{"compound": "Er(IO3)3·2H2O", "space_group": "P-1", "method": "r2SCAN+rVV10", "incompressibility [GPa]": 41}
{"compound": "La2AgSe", "space_group": "Cmcm", "method": "r2SCAN+rVV10", "incompressibility [GPa]": 63}
{"compound": "orthorhombic La2Pd2Au", "space_group": "Cmmm", "method": "r2SCAN", "incompressibility [GPa]": 81}
{"compound": "triclinic TlC6OF5", "space_group": "P-1", "method": "r2SCAN+rVV10", "incompressibility [GPa]": 18}
{"compound": "triclinic ZnTiSb2O6", "space_group": "P1", "method": "r2SCAN", "incompressibility [GPa]": 60}
{"compound": "monoclinic MnGeSe3", "space_group": "P21/m", "method": "r2SCAN+rVV10", "incompressibility [GPa]": 38}
{"compound": "tetragonal Sr2Pd4SbAs3", "space_group": "P-4m2", "method": "r2SCAN", "incompressibility [GPa]": 92}
{"compound": "tetragonal Y2CuZn3Ga4", "space_group": "P-4m2", "method": "r2SCAN", "incompressibility [GPa]": 90}
{"compound": "tetragonal CaMg14CoO16", "space_group": "P4/mmm", "method": "r2SCAN+U", "incompressibility [GPa]": 162}
{"compound": "orthorhombic Fe2WO6", "space_group": "Pbcn", "method": "r2SCAN+U", "incompressibility [GPa]": 206}
{"compound": "triclinic Tl2GeS3", "space_group": "P-1", "method": "r2SCAN+rVV10", "incompressibility [GPa]": 22}
{"compound": "triclinic C8H6O2N2S4", "space_group": "P-1", "method": "r2SCAN+rVV10", "incompressibility [GPa]": 14}
{"compound": "orthorhombic K5AuO2I2", "space_group": "Pbam", "method": "r2SCAN+rVV10", "incompressibility [GPa]": 27}
{"compound": "tetragonal SrLa2In3", "space_group": "P4/mmm", "method": "r2SCAN", "incompressibility [GPa]": 42}
{"compound": "tetragonal Ba5Bi3O", "space_group": "I4/mcm", "method": "r2SCAN+rVV10", "incompressibility [GPa]": 29}
{"compound": "monoclinic Pd3Pt3Ag2", "space_group": "C2/m", "method": "r2SCAN", "incompressibility [GPa]": 186}